DFT (PBEsol) run on pyrochlore Lu2O7Ti2 (space group Fd-3m, #227) finished: mean electron effective mass = 0.94 m_e